DFT results

silver copper tin selenide (AgCu2SnSe4) (space group I-42m, #121) | LDA | density of electronic states g(E) within roughly 0.2 eV on either side of the Fermi level 0.572 states/eV per atom
intermetallic ScAuIn5 (space group P4/mmm, #123) | HLE17 | density of electronic states g(E) within roughly 0.2 eV on either side of the Fermi level 0.486 states/eV per atom
Co8Fe4AlSi3 (space group Pm-3m), -3% biaxial strain in the (001) plane | PBEsol | volume 11 A^3/atom
HgGa6Al (space group P4/mmm), at 10 GPa | PBEsol | volume 16 A^3/atom
titanium tin selenide (TiSn3Se8) (space group P-3m1, #164) | rev-vdW-DF2 | E_form -0.5 eV per atom
Ni7Al2 (space group P-3m1) | PET-OMat-S (machine-learned potential) | elastic stiffness c11 322.3 GPa | elastic stiffness c12 137.9 GPa | elastic stiffness c13 88.55 GPa | elastic stiffness c33 370.9 GPa | elastic stiffness c44 38.66 GPa
intermetallic Cr10FeCo (space group I4/mmm, #139) | r2SCAN (remark: doubtful) | calculated density 7.814 g/cm^3 | mean nearest-neighbor separation 2.430 angstrom | unit-cell parameter a 4.001 angstrom | lattice parameter c 16.85 angstrom | average distance from the Cr site to the atoms in its nearest-neighbour shell 2.585 angstrom
Ba2YFe3O8 (space group P4/mmm), -2.25% biaxial strain in the (100) plane | CHGNet 0.3.0 (machine-learned potential) | volume 13 A^3/atom